Simulation summary

Task: estimate the PBE+U result for Gd2Pt2In (Pbam).
Answer: lattice parameter a 7.743 Å, cell length b 16.09 Å and lattice constant c 3.768 Å

Task: estimate the PBE result for C5Ta4Zr (R-3m) (at 10 GPa).
Answer: lattice parameter a 3.162 Å, lattice constant c 38.78 Å, density ρ 12.98 g/cc, mean nearest-neighbour (NN) spacing 2.226 Å, minimum first-shell distance around Ta 2.216 Å and largest Ta–ligand distance in the first coordination shell 2.230 Å